Formula  Case  Functional  Remark  Core-level Mo 3d5/2 binding energy (from the Fermi level, calibrated to one measured line) [eV]  Core-level Mo 3d5/2 binding-energy shift (relative to the substrate's own line) [eV]
pristine Mo(110)  surface Mo atom (bonded to 10 Mo, and to 2 C and Co of the adsorbate; 0.1 Å below the adsorbate-free surface's top heavy atom; one of 2 alike) beside intact adsorbed dicobalt hexacarbonyl tert-butylacetylene, at a coverage of 0.65/nm²  PBEsol ΔSCF on r2SCAN+rVV10 geometries  its lab check passed, but had no case like this; partly dissociated, with a bond stretched by over 18%  227.40  -0.50